Simulation summary

We ran PBE+D3(BJ) on a 2D slab of InTe (indium monotelluride) (double layer, interlayer rotation 180°, Te–Te eclipsed across the interface) and found that its cell length a is 4.289 Å, its average nearest-neighbor distance ⟨d$_{NN}$⟩ is 2.815 Å, its z$_{max}$ − z$_{min}$ of the atomic positions is 15.24 Å and its centre-to-centre interlayer spacing is 9.638 Å.

We ran PBE+D3(BJ) on a sheet of InGaS2 (two layers, turned 180°, S over Ga) and found that its cell length a is 3.722 Å, its average nearest-neighbor distance ⟨d$_{NN}$⟩ is 2.443 Å, its z$_{max}$ − z$_{min}$ of the atomic positions is 12.89 Å and its centre-to-centre interlayer spacing is 7.949 Å.

We ran rev-vdW-DF2 on a 2D slab of WTe$_2$ (tungsten ditelluride) (double layer, 180° relative rotation, Te facing a hollow of the other layer) and found that its cell length a is 3.537 Å, its average nearest-neighbor distance ⟨d$_{NN}$⟩ is 2.735 Å, its z$_{max}$ − z$_{min}$ of the atomic positions is 10.92 Å and its centre-to-centre interlayer spacing is 7.280 Å.

We ran DFT-PBE on SrCaNCl in R3m and found that its cell length a is 3.783 Å, its unit-cell edge length c is 20.66 Å, its theoretical density is 3.446 g/cm3, its average nearest-neighbor distance ⟨d$_{NN}$⟩ is 2.644 Å and its mean interatomic distance between strontium and its 3 nearest neighbouring atoms is 2.582 Å.

When a 2D slab of Y$_2$Te$_2$Se (parallel bilayer, Te-on-Y stacking) is calculated with PBE+D3(BJ), the cell length a is 4.197 Å, the average nearest-neighbor distance ⟨d$_{NN}$⟩ is 2.960 Å, the z$_{max}$ − z$_{min}$ of the atomic positions is 17.15 Å and the centre-to-centre interlayer spacing is 10.21 Å.

We ran DFT-PBE on CoAg in P$\bar{6}$m2 and found that its cell length a is 2.714 Å, its unit-cell edge length c is 4.583 Å, its theoretical density is 9.475 g/cm3, its average nearest-neighbor distance ⟨d$_{NN}$⟩ is 2.714 Å and its mean interatomic distance between silver and its 12 nearest neighbouring atoms is 2.745 Å.

We ran DFT-PBEsol on rock-salt zirconium nitride and found that its cell length a is 4.544 Å, its theoretical density is 7.450 g/cm3, its average nearest-neighbor distance ⟨d$_{NN}$⟩ is 2.272 Å and its mean interatomic distance between zirconium and its 6 nearest neighbouring atoms is 2.272 Å. Experiment gives it a = 4.577 Å (fcc) and a density of 7.32 g/cm³ (cubic, 293 K).

We ran PBE+D3(BJ) on a 2D slab of YInCl$_2$ (180°-twisted bilayer, Cl-on-In stacking) and found that its cell length a is 3.613 Å, its average nearest-neighbor distance ⟨d$_{NN}$⟩ is 2.744 Å, its z$_{max}$ − z$_{min}$ of the atomic positions is 15.06 Å and its centre-to-centre interlayer spacing is 9.028 Å.

We ran DFT-PBEsol on AuPd2 in P-3m1 and found that its cell length a is 2.793 Å, its unit-cell edge length c is 6.823 Å, its theoretical density is 14.77 g/cm3, its average nearest-neighbor distance ⟨d$_{NN}$⟩ is 2.756 Å and its mean interatomic distance between palladium and its 12 nearest neighbouring atoms is 2.784 Å.

When a 2D slab of PtSe$_2$ (platinum diselenide) (two monolayers stacked with a 180° twist, selenium above deeper-lying selenium) is calculated with PBE+D3(BJ), the cell length a is 3.716 Å, the average nearest-neighbor distance ⟨d$_{NN}$⟩ is 2.518 Å, the z$_{max}$ − z$_{min}$ of the atomic positions is 7.930 Å and the centre-to-centre interlayer spacing is 5.288 Å.

We ran DFT-PBEsol on Mg$_2$CdAs$_2$ in P$\bar{4}$m2 and found that its cell length a is 3.904 Å, its unit-cell edge length c is 6.985 Å, its theoretical density is 4.849 g/cm3, its average nearest-neighbor distance ⟨d$_{NN}$⟩ is 2.687 Å and its mean interatomic distance between arsenic and its 7 nearest neighbouring atoms is 2.766 Å.

We ran PBE+D3(BJ) on a sheet of MoSTe (two layers, turned 180°, Te over Mo) and found that its cell length a is 3.317 Å, its average nearest-neighbor distance ⟨d$_{NN}$⟩ is 2.516 Å, its z$_{max}$ − z$_{min}$ of the atomic positions is 9.825 Å and its centre-to-centre interlayer spacing is 6.435 Å.

When NbMoSe$_4$ in P$\bar{6}$m2 is calculated with PBE+D3(BJ), the cell length a is 3.349 Å, the unit-cell edge length c is 12.59 Å, the theoretical density is 6.852 g/cm3, the average nearest-neighbor distance ⟨d$_{NN}$⟩ is 2.561 Å and the mean interatomic distance between selenium and its 3 nearest neighbouring atoms is 2.561 Å.

We ran PBE+D3(BJ) on a sheet of NbOS (two layers, parallel, O over a hollow) and found that its cell length a is 3.131 Å, its average nearest-neighbor distance ⟨d$_{NN}$⟩ is 2.214 Å, its z$_{max}$ − z$_{min}$ of the atomic positions is 8.201 Å and its centre-to-centre interlayer spacing is 5.478 Å.

We ran rev-vdW-DF2 on a 2D slab of FeBr$_2$ (iron(II) bromide) (parallel bilayer, Br-on-Fe stacking) and found that its cell length a is 3.669 Å, its average nearest-neighbor distance ⟨d$_{NN}$⟩ is 2.602 Å, its z$_{max}$ − z$_{min}$ of the atomic positions is 9.301 Å and its centre-to-centre interlayer spacing is 6.279 Å.

When ZrNbN2 in P-6m2 is calculated with DFT-PBE, the cell length a is 3.069 Å, the unit-cell edge length c is 5.569 Å, the theoretical density is 7.755 g/cm3, the average nearest-neighbor distance ⟨d$_{NN}$⟩ is 2.236 Å and the mean interatomic distance between zirconium and its 6 nearest neighbouring atoms is 2.290 Å.